First-principles data

r²SCAN predicts that a substitutional vanadium dopant in Ru (substituted fraction x = 1/36) has a density of electronic states g(E) within roughly 0.4 eV on either side of the Fermi level of 0.795 states/eV per atom.